DFT results

Formula	Space group	System	Theory	Remark	Result
β′-ZnCu	-	r2SCAN lattice parameters and atomic positions	DFT (PBEsol)	-	G/A (ballistic) across (001) 1.05 ×10¹⁵ S/m²; G/A (ballistic) across (110) 1.03 ×10¹⁵ S/m²; G/A (ballistic) across (111) 1.10 ×10¹⁵ S/m²
Sc3As2	Pnma	r2SCAN structure, axes b < a < c	r2SCAN + spin-orbit coupling	-	G/A (ballistic) across (001) 0.152 ×10¹⁵ S/m²; G/A (ballistic) across (100) 0.129 ×10¹⁵ S/m²; G/A (ballistic) across (010) 0.345 ×10¹⁵ S/m²; G/A (ballistic) across (110) 0.310 ×10¹⁵ S/m²; G/A (ballistic) across (101) 0.141 ×10¹⁵ S/m²; G/A (ballistic) across (011) 0.337 ×10¹⁵ S/m²
Rh₃Nb	P6₃/mmc	-	RPBE	not checked against measurements	G/A (ballistic) across (0001) 0.791 ×10¹⁵ S/m²; G/A (ballistic) across (101̄0) 0.728 ×10¹⁵ S/m²; G/A (ballistic) across (112̄0) 0.724 ×10¹⁵ S/m²; G/A (ballistic) across (101̄1) 0.846 ×10¹⁵ S/m²; average Sharvin conductance per unit area over all plane orientations 0.800 ×10¹⁵ S/m²
Hg₃Ca₅	I4/mcm	r2SCAN lattice parameters and atomic positions	r2SCAN + spin-orbit coupling	-	G/A (ballistic) across (001) 0.232 ×10¹⁵ S/m²; G/A (ballistic) across (100) 0.216 ×10¹⁵ S/m²; G/A (ballistic) across (110) 0.229 ×10¹⁵ S/m²; G/A (ballistic) across (101) 0.235 ×10¹⁵ S/m²; G/A (ballistic) across (111) 0.238 ×10¹⁵ S/m²
InPtLi₂	F4̄3m	-	DFT (PBEsol)	not checked against measurements	G/A (ballistic) across (001) 0.831 ×10¹⁵ S/m²; G/A (ballistic) across (110) 0.791 ×10¹⁵ S/m²; G/A (ballistic) across (111) 0.796 ×10¹⁵ S/m²; average Sharvin conductance per unit area over all plane orientations 0.805 ×10¹⁵ S/m²
Ni₃Y₂Si₅	Ibam	DFT-r2SCAN optimised structure, c0 < a0 < b0	DFT (PBEsol)	-	G/A (ballistic) across (001) 0.342 ×10¹⁵ S/m²; G/A (ballistic) across (100) 0.240 ×10¹⁵ S/m²; G/A (ballistic) across (010) 0.315 ×10¹⁵ S/m²; G/A (ballistic) across (110) 0.278 ×10¹⁵ S/m²; G/A (ballistic) across (101) 0.318 ×10¹⁵ S/m²; G/A (ballistic) across (011) 0.343 ×10¹⁵ S/m²
hcp Re	-	r2SCAN lattice parameters and atomic positions	r2SCAN meta-GGA	the lattice has imaginary phonons at 295 K in one or more functionals	G/A (ballistic) across (0001) 1.51 ×10¹⁵ S/m²; G/A (ballistic) across (101̄0) 1.11 ×10¹⁵ S/m²; G/A (ballistic) across (112̄0) 1.11 ×10¹⁵ S/m²; G/A (ballistic) across (101̄1) 1.21 ×10¹⁵ S/m²
GaAu	Pnma	r2SCAN cell and atomic positions, with c > a > b	r2SCAN meta-GGA	-	G/A (ballistic) across (001) 0.437 ×10¹⁵ S/m²; G/A (ballistic) across (100) 0.680 ×10¹⁵ S/m²; G/A (ballistic) across (010) 0.494 ×10¹⁵ S/m²; G/A (ballistic) across (110) 0.579 ×10¹⁵ S/m²; G/A (ballistic) across (101) 0.604 ×10¹⁵ S/m²; G/A (ballistic) across (011) 0.501 ×10¹⁵ S/m²
ZnSrSi	P6₃/mmc	r2SCAN lattice parameters and atomic positions	r2SCAN meta-GGA	-	G/A (ballistic) across (0001) 0.0542 ×10¹⁵ S/m²; G/A (ballistic) across (101̄0) 0.120 ×10¹⁵ S/m²; G/A (ballistic) across (112̄0) 0.121 ×10¹⁵ S/m²; G/A (ballistic) across (101̄1) 0.114 ×10¹⁵ S/m²
AlScAg₂	Fm3̄m	r2SCAN lattice parameters and atomic positions	r2SCAN meta-GGA	-	G/A (ballistic) across (001) 0.505 ×10¹⁵ S/m²; G/A (ballistic) across (110) 0.521 ×10¹⁵ S/m²; G/A (ballistic) across (111) 0.557 ×10¹⁵ S/m²
PdHg	P213	r2SCAN structure	r2SCAN meta-GGA	-	G/A (ballistic) across (001) 0.570 ×10¹⁵ S/m²; G/A (ballistic) across (110) 0.574 ×10¹⁵ S/m²; G/A (ballistic) across (111) 0.579 ×10¹⁵ S/m²
Rh₇Mg₄As₆	Im3̄m	r2SCAN lattice parameters and atomic positions	LAK	-	G/A (ballistic) across (001) 0.251 ×10¹⁵ S/m²; G/A (ballistic) across (110) 0.264 ×10¹⁵ S/m²; G/A (ballistic) across (111) 0.271 ×10¹⁵ S/m²
VIr3	Pm-3m	-	RPBE	not checked against measurements	G/A (ballistic) across (001) 0.715 ×10¹⁵ S/m²; G/A (ballistic) across (110) 0.689 ×10¹⁵ S/m²; G/A (ballistic) across (111) 0.704 ×10¹⁵ S/m²; average Sharvin conductance per unit area over all plane orientations 0.700 ×10¹⁵ S/m²
Cu₂BaP₄	Fddd	structure optimized with r2SCAN, axes chosen so that c > b > a	LAK	-	G/A (ballistic) across (001) 0.0502 ×10¹⁵ S/m²; G/A (ballistic) across (100) 0.0467 ×10¹⁵ S/m²; G/A (ballistic) across (010) 0.0515 ×10¹⁵ S/m²; G/A (ballistic) across (110) 0.0502 ×10¹⁵ S/m²; G/A (ballistic) across (101) 0.0477 ×10¹⁵ S/m²; G/A (ballistic) across (011) 0.0527 ×10¹⁵ S/m²
AlRhLi₂	F4̄3m	r2SCAN lattice parameters and atomic positions	r2SCAN + spin-orbit coupling	-	G/A (ballistic) across (001) 0.801 ×10¹⁵ S/m²; G/A (ballistic) across (110) 0.757 ×10¹⁵ S/m²; G/A (ballistic) across (111) 0.764 ×10¹⁵ S/m²
InPd₃	Pm3̄m	-	r2SCAN meta-GGA	not checked against measurements	G/A (ballistic) across (001) 0.740 ×10¹⁵ S/m²; G/A (ballistic) across (110) 0.763 ×10¹⁵ S/m²; G/A (ballistic) across (111) 0.763 ×10¹⁵ S/m²; average Sharvin conductance per unit area over all plane orientations 0.754 ×10¹⁵ S/m²
Sr3Al2Si2	Immm	r2SCAN structure, axes a < b < c	r2SCAN meta-GGA	-	G/A (ballistic) across (111) 0.225 ×10¹⁵ S/m²
LuB₂C	Pbam	DFT-r2SCAN optimised structure, c0 < a0 < b0	DFT (PBEsol)	-	G/A (ballistic) across (111) 0.455 ×10¹⁵ S/m²
PtSrAs	P6₃/mmc	r2SCAN lattice parameters and atomic positions	r2SCAN meta-GGA	-	G/A (ballistic) across (0001) 0.158 ×10¹⁵ S/m²; G/A (ballistic) across (101̄0) 0.597 ×10¹⁵ S/m²; G/A (ballistic) across (112̄0) 0.619 ×10¹⁵ S/m²; G/A (ballistic) across (101̄1) 0.558 ×10¹⁵ S/m²
Cu₄Pd	P4₂/m	r2SCAN lattice parameters and atomic positions	r2SCAN + spin-orbit coupling	-	G/A (ballistic) across (001) 0.825 ×10¹⁵ S/m²; G/A (ballistic) across (100) 0.729 ×10¹⁵ S/m²; G/A (ballistic) across (110) 0.733 ×10¹⁵ S/m²; G/A (ballistic) across (101) 0.755 ×10¹⁵ S/m²; G/A (ballistic) across (111) 0.734 ×10¹⁵ S/m²
B19 RhMo	Pmma	r2SCAN cell and atomic positions, with c > a > b	r2SCAN + spin-orbit coupling	the lattice has imaginary phonons at 295 K in one or more functionals	G/A (ballistic) across (001) 0.959 ×10¹⁵ S/m²; G/A (ballistic) across (100) 1.03 ×10¹⁵ S/m²; G/A (ballistic) across (010) 1.27 ×10¹⁵ S/m²; G/A (ballistic) across (110) 1.27 ×10¹⁵ S/m²; G/A (ballistic) across (101) 1.07 ×10¹⁵ S/m²; G/A (ballistic) across (011) 1.23 ×10¹⁵ S/m²
CoSn-type InNi	-	r2SCAN lattice parameters and atomic positions	r2SCAN + spin-orbit coupling	-	G/A (ballistic) across (0001) 0.913 ×10¹⁵ S/m²; G/A (ballistic) across (101̄0) 0.320 ×10¹⁵ S/m²; G/A (ballistic) across (112̄0) 0.322 ×10¹⁵ S/m²; G/A (ballistic) across (101̄1) 0.707 ×10¹⁵ S/m²
Pd₂MgCa₂	Immm	-	TASK	not checked against measurements	G/A (ballistic) across (111) 0.559 ×10¹⁵ S/m²; average Sharvin conductance per unit area over all plane orientations 0.529 ×10¹⁵ S/m²
Al₄Zr₂C₅	R3̄m	r2SCAN lattice parameters and atomic positions	HSE06 hybrid DFT	-	G/A (ballistic) across (0001) 0.0933 ×10¹⁵ S/m²; G/A (ballistic) across (101̄0) 0.166 ×10¹⁵ S/m²; G/A (ballistic) across (112̄0) 0.168 ×10¹⁵ S/m²; G/A (ballistic) across (101̄1) 0.166 ×10¹⁵ S/m²
GaZr	I4₁/amd	r2SCAN lattice parameters and atomic positions	r2SCAN + spin-orbit coupling	-	G/A (ballistic) across (001) 0.218 ×10¹⁵ S/m²; G/A (ballistic) across (100) 0.449 ×10¹⁵ S/m²; G/A (ballistic) across (110) 0.424 ×10¹⁵ S/m²; G/A (ballistic) across (101) 0.443 ×10¹⁵ S/m²; G/A (ballistic) across (111) 0.422 ×10¹⁵ S/m²
AlAuLu	P6̄2m	r2SCAN lattice parameters and atomic positions	DFT (PBEsol)	-	G/A (ballistic) across (0001) 0.553 ×10¹⁵ S/m²; G/A (ballistic) across (101̄0) 0.359 ×10¹⁵ S/m²; G/A (ballistic) across (112̄0) 0.365 ×10¹⁵ S/m²; G/A (ballistic) across (101̄1) 0.543 ×10¹⁵ S/m²
AuBe5-type Cu₅Zr	-	r2SCAN lattice parameters and atomic positions	HSE06 hybrid DFT	-	G/A (ballistic) across (001) 0.657 ×10¹⁵ S/m²; G/A (ballistic) across (110) 0.694 ×10¹⁵ S/m²; G/A (ballistic) across (111) 0.685 ×10¹⁵ S/m²
Al₃Ni₂Lu	P6/mmm	r2SCAN lattice parameters and atomic positions	r2SCAN + spin-orbit coupling	-	G/A (ballistic) across (0001) 0.495 ×10¹⁵ S/m²; G/A (ballistic) across (101̄0) 0.424 ×10¹⁵ S/m²; G/A (ballistic) across (112̄0) 0.421 ×10¹⁵ S/m²; G/A (ballistic) across (101̄1) 0.508 ×10¹⁵ S/m²
Ir₂SrB₂	Fddd	structure optimized with r2SCAN, axes chosen so that c > b > a	DFT (PBEsol)	-	G/A (ballistic) across (001) 0.137 ×10¹⁵ S/m²; G/A (ballistic) across (100) 0.182 ×10¹⁵ S/m²; G/A (ballistic) across (010) 0.243 ×10¹⁵ S/m²; G/A (ballistic) across (110) 0.200 ×10¹⁵ S/m²; G/A (ballistic) across (101) 0.186 ×10¹⁵ S/m²; G/A (ballistic) across (011) 0.211 ×10¹⁵ S/m²
Zn₃Y	Pnma	r2SCAN cell and atomic positions, with c > a > b	r2SCAN + spin-orbit coupling	-	G/A (ballistic) across (111) 0.464 ×10¹⁵ S/m²
D024 Pt₃Zr	-	r2SCAN lattice parameters and atomic positions	r2SCAN meta-GGA	-	G/A (ballistic) across (0001) 0.164 ×10¹⁵ S/m²; G/A (ballistic) across (101̄0) 0.101 ×10¹⁵ S/m²; G/A (ballistic) across (112̄0) 0.101 ×10¹⁵ S/m²; G/A (ballistic) across (101̄1) 0.118 ×10¹⁵ S/m²
Pd₂Nb	Immm	structure optimized with r2SCAN, axes chosen so that c > b > a	r2SCAN + spin-orbit coupling	-	G/A (ballistic) across (111) 1.01 ×10¹⁵ S/m²